DFT results

We ran ωB97M-V//ωB97X-D3(BJ) on gaseous MgHCl (name: chlorohydridomagnesium) (remark: not checked against measurements) and found that its ionisation energy (vertical) is 10.99 eV, its adiabatic ionization potential is 10.45 eV, its EA_adiab is 0.41 eV and its VDE (anion) is 1.05 eV.
We ran r2SCAN-D4//ωB97X-D3(BJ) on gaseous CuCp(OH) (name: (cyclopentadienyl)(hydroxo)copper) (remark: not checked against measurements) and found that its ionisation energy (vertical) is 8.01 eV and its adiabatic ionization potential is 7.81 eV.
We ran PBE0-D3(BJ)//ωB97X-D3(BJ) on gaseous TeMe (name: methyltellurium) (remark: not checked against measurements) and found that its ionisation energy (vertical) is 8.33 eV, its adiabatic ionization potential is 8.33 eV, its vertical electron affinity (VEA) is 1.59 eV, its EA_adiab is 1.60 eV and its VDE (anion) is 1.63 eV.
We ran r2SCAN-D4//ωB97X-D3(BJ) on gaseous Mo(NtBu)2(NH2) (name: amidobis(tert-butylimido)molybdenum) (remark: not checked against measurements) and found that its ionisation energy (vertical) is 6.94 eV, its adiabatic ionization potential is 6.49 eV, its vertical electron affinity (VEA) is 0.71 eV, its EA_adiab is 0.95 eV and its VDE (anion) is 0.92 eV.